Computed values

| Compound | System | Theory | Remark | Migration barrier of the Al vacancy (along [-101]) [eV] | Migration barrier of the Al vacancy (along [1-21]) [eV] |
|---|---|---|---|---|---|
| Al self-diffusion along the coincidence interface of Al(111) with N-terminated TiN(111) | matched at 13:12 surface cells, rotated by 16.1°, TiN strained by -1.7% and -1.7% | r2SCAN | this method missed its lab check; an idealized interface; may depend on the cell's width; the interface's composition is only metastable; the clean interface may be only metastable | 1.38 | 1.38 |